With r2SCAN meta-GGA, we obtain for a Ga atom (bonded to 4 O; 3.99 Å from the defect) at an O vacancy with one H 2.0 Å away (charge -1; as H on metal; the missing O was bonded to 3 Ga; the metals nearest to the vacant site are Ga at 1.2 Å, Ga at 1.5 Å, Ga at 2.9 Å, Ga at 3.3 Å and Ga at 3.5 Å) in amorphous Ga-Zn oxide (Ga:Zn = 5:1) (remark: such values missed their lab check; a learned potential made the glass; metals trap two of the electrons; includes a lasting rearrangement of the glass) a quadrupole coupling C_Q of ⁷¹Ga of 16.8 MHz and a field-gradient asymmetry η of 0.15.
With HSE06 on r2SCAN geometries, we obtain for a Ga atom (bonded to 5 O; 3.56 Å from the defect) at an O vacancy (charge +2; the missing O was bonded to 3 Ga; nearest metals Ga at 1.6 Å, Ga at 2.4 Å, Ga at 3.1 Å, In at 3.3 Å and Ga at 3.6 Å) in amorphous In-Ga-O with In:Ga = 1:5 (remark: such values missed their lab check; a learned potential made the glass; includes a lasting rearrangement of the glass) a quadrupole coupling C_Q of ⁷¹Ga of -13.5 MHz.
With LAK on r2SCAN geometries, we obtain for a Ga atom (bonded to 5 O; 3.88 Å from the defect) at an O vacancy holding one H (charge +1; as H on metal; the missing O was bonded to 1 In, 1 Ga and 2 Zn; nearest metals Zn at 1.9 Å, Zn at 1.9 Å, In at 2.2 Å, Ga at 2.5 Å and Ga at 3.6 Å) in a-In–Ga–Zn–O with cation ratio In:Ga:Zn = 1:4:1 (remark: such values missed their lab check; a learned potential made the glass; the sign means little, as η is near 1) a quadrupole coupling C_Q of ⁷¹Ga of 13.6 MHz.
With HSE06 on r2SCAN geometries, we obtain for a Ga atom (bonded to 4 O and 1 H; to 5 O without the defect; 1.74 Å from the defect) at an O vacancy holding two H (charge +2; as one H on metal and a hydroxyl; the missing O was bonded to 3 Ga; nearest metals Ga at 1.8 Å, Ga at 1.9 Å, Ga at 2.3 Å, Ga at 3.0 Å and Ga at 3.7 Å) in Ga$_{2}$O$_{3}$ with an amorphous structure (remark: such values missed their lab check; a learned potential made the glass) a quadrupole coupling C_Q of ⁷¹Ga of -9.5 MHz.
With LAK on r2SCAN geometries, we obtain for a Ga atom (bonded to 4 O; 3.49 Å from the defect) at an O vacancy holding one H (charge -1; as H on metal; the missing O was bonded to 2 Ga and 1 Zn; nearest metals Ga at 1.9 Å, Zn at 2.1 Å, Ga at 2.6 Å, Zn at 3.0 Å and Zn at 3.1 Å) in amorphous Ga-Zn oxide (Ga:Zn = 1:1) (remark: such values missed their lab check; a learned potential made the glass; metals trap two of the electrons) a quadrupole coupling C_Q of ⁷¹Ga of 16.8 MHz.
With r2SCAN meta-GGA, we obtain for a Ga atom (bonded to 5 O; 3.83 Å from the defect) at an O vacancy with one H 2.3 Å away (charge -1; as H on metal; the missing O was bonded to 1 In and 3 Ga; the metals nearest to the vacant site are Ga at 1.6 Å, Ga at 1.7 Å, Ga at 2.3 Å, In at 2.7 Å and Ga at 3.3 Å) in amorphous In-Ga-O with In:Ga = 1:2 (remark: such values missed their lab check; a learned potential made the glass; metals trap two of the electrons, and in HSE06 such forms are almost never as stable as charge +1; the sign means little, as η is near 1) a quadrupole coupling C_Q of ⁷¹Ga of -16.5 MHz and a field-gradient asymmetry η of 0.92.
With r2SCAN meta-GGA, we obtain for a Ga atom (bonded to 4 O; to 5 O without the defect; 2.49 Å from the defect) at an O vacancy holding two H (charge 0; as two H on metals; the missing O was bonded to 2 In and 2 Ga; nearest metals Ga at 2.2 Å, In at 2.3 Å, In at 2.4 Å, Ga at 2.5 Å and In at 3.4 Å) in a-In–Ga–Zn–O with cation ratio In:Ga:Zn = 2:3:1 (remark: such values missed their lab check; a learned potential made the glass; the sign means little, as η is near 1) a quadrupole coupling C_Q of ⁷¹Ga of 14.4 MHz and a field-gradient asymmetry η of 0.99.
With LAK on r2SCAN geometries, we obtain for a Ga atom (bonded to 4 O; 3.70 Å from the defect) at an O vacancy with one H 2.3 Å away (charge -1; as H on metal; the missing O was bonded to 2 Ga and 1 Zn; the metals nearest to the vacant site are Zn at 1.2 Å, Ga at 1.7 Å, Ga at 2.5 Å, Ga at 3.0 Å and Ga at 3.1 Å) in amorphous Ga-Zn-O with Ga:Zn = 2:1 (remark: such values missed their lab check; a learned potential made the glass; metals trap two of the electrons; the sign means little, as η is near 1) a quadrupole coupling C_Q of ⁷¹Ga of 17.8 MHz.
Calculations on a Ga atom (bonded to 5 O; 3.04 Å from the defect) at an O vacancy with one H 2.6 Å away (charge -1; as H on metal; the missing O was bonded to 1 In, 1 Ga and 1 Zn; the metals nearest to the vacant site are In at 1.5 Å, Ga at 1.6 Å, Ga at 2.6 Å, Ga at 3.5 Å and Ga at 3.6 Å) in InGaZnO$_{4}$ with an amorphous structure with HSE06 on r2SCAN geometries (remark: such values missed their lab check; a learned potential made the glass; the structure isn't a minimum in HSE06; metals trap two of the electrons, and in HSE06 such forms are almost never as stable as charge +1) yield a quadrupole coupling C_Q of ⁷¹Ga of 10.1 MHz.
Calculations on a Ga atom (neighbours O at 1.84, 1.84 and 1.86 Å; H at 1.58 Å; nearest metal Zn at 2.84 Å; 1.58 Å from the defect) at an O vacancy holding two H (charge 0; as two H on metals; the missing O was bonded to 1 Ga and 3 Zn; nearest metals Zn at 1.6 Å, Ga at 2.0 Å, Zn at 2.2 Å, Zn at 2.3 Å and Ga at 3.3 Å) in amorphous Ga-Zn-O with Ga:Zn = 1:5 with LAK on r2SCAN geometries (remark: such values missed their lab check; a learned potential made the glass) yield a quadrupole coupling C_Q of ⁷¹Ga of -17.0 MHz and a field-gradient asymmetry η of 0.66.